TiF₄-then-SiH₃N(CH₃)₂ thermal ALD of TiSi₂ on Si/Ti-terminated C54 TiSi₂(131) (a < b < c), doses: 10 Pa for 2 s then 100 Pa for 10 s, with 5 s purges by a mean-field microkinetic model on rev-vdW-DF2 (worse than guessing on published processes) (remark: this model missed its lab check; some by-products' volatility is assumed; saturation is unsure, as dense layers rebuild the surface; no growth of TiSi2, with solid C favoured; that may be false, as this functional puts deposition too far uphill; the outcome rests on a by-product's vapour pressure, which is very unsure) -> net Si deposition per ALD cycle at 300 °C 0.00 atoms/nm², net Ti deposition per ALD cycle at 300 °C 0.00 atoms/nm²